- K2NaInSb2 (space group #64): HSE06 computed minimum direct band gap 1.19 eV, computed Eg (with SOC) 1.02 eV, crystallographic density Dx 3.72 g/cm³, energy above the convex hull of competing phases -60 meV/atom; vs lab value: K2NaInSb2 (phase not stated): density 3.784 g/cm³ (calculated from X-ray cell)
- SrAu2SiSe4 (space group #23): the study of doping limits (r2SCAN+rVV10, against HSE06's band edges) n-type Fermi-level pinning position below the conduction band edge 1.20 eV
- TaGe (space group P213), interstitial S: r2SCAN S–host binding energy for a single guest atom -2.75 eV, lattice volume expansion due to a single sulfur interstitial 16.9 Å3, net cell magnetic moment change ΔM for one added S atom 0.00 μ_B
- ordered Mg0.5Cd0.5Br2 (space group #166): HSEsol computed band-gap energy 4.47 eV
- B2 ScAg (space group Pm-3m), (100) surface: r2SCAN surface energy 1.44 J/m2
- MnRu4Ga3 (space group Im-3m): r2SCAN mean atomic volume 13.4 Å³/atom
- Si2Te (space group #2): r2SCAN+U+rVV10 heat of formation 0.20 eV per atom
- HfTeSe4 (space group #10): the study of doping limits (r2SCAN+rVV10, against HSE06's band edges) p-type pinning level E_pin − E_VBM -0.26 eV
- CrB-type NiB: r2SCAN crystallographic density Dx 7.30 g/cm³, energy above the convex hull of competing phases 2 meV/atom, E_coh 5.64 eV per atom, density of states at the Fermi level 0.26 per eV per atom; vs lab value: density 7.13 g/cm³ (CrB type)
- Bi14Te13S8 (space group #146): HSE06+D3 computed band-gap energy 0.52 eV
- Sr2GaSi (space group Amm2): r2SCAN+rVV10 heat of formation -0.55 eV per atom
- Nd3Ni6Ga2 (space group #229): r2SCAN heat of formation -0.43 eV per atom
- Ca2Pt2Ge (space group #15), (11-1) slab: r2SCAN vacuum work function 3.06 eV
- KAu2Sn (space group Pnma): r2SCAN heat of formation -0.32 eV per atom
- Li2ZnSnSe4 (space group Pc): r2SCAN+rVV10 heat of formation -0.93 eV per atom
- Ba2Ni2Si (space group #166): r2SCAN+rVV10 crystallographic density Dx 5.24 g/cm³, E_coh 4.15 eV per atom
- Hf4BeN2 (space group Cmcm), (012) surface: r2SCAN vacuum work function 4.09 eV
- Na2CuP (space group #63): r2SCAN+rVV10 hydrogenic acceptor binding energy 58.6 meV, acceptor Bohr radius 9.0 Å, hydrogenic donor ionization energy ED 30.5 meV, effective donor Bohr radius aD 16.9 Å, static dielectric constant for point-charge screening 13.7
- Mn3Zn11 (space group #71): r2SCAN (remark: the magnetic order is undecided) highest magnetic moment on any atom 3.86 μ_B, saturation magnetic polarisation Js 0.00 T, spin polarization ratio at the Fermi energy (absolute value) 0.00 %, energy change from FM to the most stable non-FM ordering -5 meV per magnetic atom
- Nb2Te (space group C2/m): r2SCAN+D4 mean atomic volume 20.7 Å³/atom
- Ba4Pd3Cu (space group Pmm2): r2SCAN computed band-gap energy 0.00 eV
- Sc5TaC4 (space group C2): r2SCAN weighted surface energy of the Wulff shape 1.508 J/m2, fractional area of the dominant set of symmetry-equivalent faces on the Wulff polyhedron 54 %, equilibrium morphology flatness 1.07, elongation ratio of the Wulff shape 1.02, Wulff shape sphericity Ψ 0.87, energy of formation for a particle 5 nanometres in size -0.472 eV per atom
- HgInPSe (space group R3m), (01-18) surface: r2SCAN+rVV10 surface energy 0.58 J/m2
- AgGa5Se4S4 (space group #81): r2SCAN bulk elastic modulus 44 GPa
- Ag2MgSnS4 (space group #82): HSE06 computed band-gap energy 1.93 eV
- BaPdSi (space group #198): RPBE N adsorption energy (RPBE) -0.57 eV
- Ba2SrSeO6 (space group Fm-3m): r2SCAN crystallographic density Dx 6.07 g/cm³, energy above the convex hull of competing phases -46 meV/atom, E_coh 4.86 eV per atom
- BaCaTe4 (space group I422): r2SCAN+rVV10 weighted surface energy of the Wulff shape 0.45 J/m2, equilibrium morphology flatness 1.16, elongation ratio of the Wulff shape 1, Wulff shape sphericity Ψ 0.93, energy of formation for a particle 5 nanometres in size -1.161 eV per atom
- La2O2Se (space group #164): r2SCAN+rVV10 (remark: no self-trapped carrier was found) EST (hole) 0.00 eV
- RbNdS2 (space group #166), neutral S vacancy defect (VS): r2SCAN+rVV10 (remark: 4f moments left out) vacancy-induced change in total magnetic moment 0.98 μ_B
- B2S3 (space group Cmcm): r2SCAN crystallographic density Dx 1.71 g/cm³, E_coh 4.69 eV per atom; vs lab value: B2S3 (amorphous, vitreous): density 1.55 g/cm³; B2S3 (phase not stated): cohesive energy 4.4 eV per atom (heats of formation)
- ordered GaSb0.125As0.875 (space group #216), interstitial S (S_i): the study of a defect (r2SCAN, against HSE06's band edges) defect formation energy (DFE) with EF at the center of the band gap, under defect-favoring growth conditions 2.80 eV, interstitial formation energy at mid-gap (elemental reference) 1.72 eV